Calculated properties

formula & space group & functional & screening parameter μ [Å⁻¹] \\
\hline
TiGeO$_{4}$ & I4$_{1}$md, No. 109 & a fit to the RPA's screening (on r2SCAN's bands) & 1.47 \\
InGa$_{2}$N$_{3}$ & Cmc2$_{1}$, No. 36 & a fit to the RPA's screening (on r2SCAN's bands) & 1.38 \\
SrGaGeH & P3m1, No. 156 & a fit to the RPA's screening (on r2SCAN's bands) & 1.21 \\
Hg3BeS4 & I-42m & a fit to the RPA's screening (on r2SCAN's bands) & 1.24 \\
Ag$_{2}$InGaTe$_{4}$ & I$\bar{4}$, No. 82 & a fit to the RPA's screening (on r2SCAN's bands) & 1.15 \\
BaAs$_{2}$ & Pc, No. 7 & a fit to the RPA's screening (on r2SCAN's bands) & 1.17 \\
MgZn$_{2}$Se$_{3}$ & Cc, No. 9 & a fit to the RPA's screening (on r2SCAN's bands) & 1.19 \\
Cd$_{2}$TeSe & P$\bar{4}$m2, No. 115 & a fit to the RPA's screening (on r2SCAN's bands) & 1.15 \\
Ge$_{2}$TeS$_{2}$ & Cc, No. 9 & a fit to the RPA's screening (on r2SCAN's bands) & 1.09 \\
CsBiZnTe$_{3}$ & Cmcm, No. 63 & a fit to the RPA's screening (on r2SCAN's bands) & 1.11 \\
LaCuSe$_{2}$ & P2$_{1}$/c, No. 14 & a fit to the RPA's screening (on r2SCAN's bands) & 1.28 \\
Sr$_{4}$OF$_{6}$ & P4$_{2}$/nmc, No. 137 & a fit to the RPA's screening (on r2SCAN's bands) & 1.39 \\
Zn$_{3}$BeS$_{4}$ & I$\bar{4}$2m, No. 121 & a fit to the RPA's screening (on r2SCAN's bands) & 1.30 \\
monoclinic yttrium oxytungstate & - & a fit to the RPA's screening (on r2SCAN's bands) & 1.43 \\
Ag$_{2}$CdSiTeSe$_{3}$ & Cm, No. 8 & a fit to the RPA's screening (on r2SCAN's bands) & 1.19 \\
Cs2GeSe3 & C2/m & a fit to the RPA's screening (on r2SCAN's bands) & 1.14 \\
In$_{2}$SiTe$_{6}$ & C2/c, No. 15 & a fit to the RPA's screening (on r2SCAN's bands) & 1.09 \\
CdGe$_{2}$O$_{5}$ & P$\bar{1}$, No. 2 & a fit to the RPA's screening (on r2SCAN's bands) & 1.44 \\
Li$_{4}$InSbO$_{6}$ & C2, No. 5 & a fit to the RPA's screening (on r2SCAN's bands) & 1.42 \\
Ba$_{5}$Bi$_{2}$O$_{2}$ & P4/mmm, No. 123 & a fit to the RPA's screening (on r2SCAN's bands) & 1.14 \\
Ag$_{2}$GeS$_{3}$ & Cmc2$_{1}$, No. 36 & a fit to the RPA's screening (on r2SCAN's bands) & 1.25 \\
orthorhombic dicalcium germanide & - & a fit to the RPA's screening (on r2SCAN's bands) & 1.17 \\
ScSbSe$_{3}$ & R3m, No. 160 & a fit to the RPA's screening (on r2SCAN's bands) & 1.22 \\
Cs2LiAl3F12 & R-3m & a fit to the RPA's screening (on r2SCAN's bands) & 1.43 \\
MgAl$_{10}$O$_{16}$ & R3m, No. 160 & a fit to the RPA's screening (on r2SCAN's bands) & 1.46 \\
In$_{2}$SnTe & I$\bar{4}$2d, No. 122 & a fit to the RPA's screening (on r2SCAN's bands) & 1.08 \\
AgAl$_{3}$As$_{2}$Te$_{2}$ & P$\bar{4}$m2, No. 115 & a fit to the RPA's screening (on r2SCAN's bands) & 1.17 \\
Ag$_{2}$HgGeSe$_{4}$ & I$\bar{4}$, No. 82 & a fit to the RPA's screening (on r2SCAN's bands) & 1.17 \\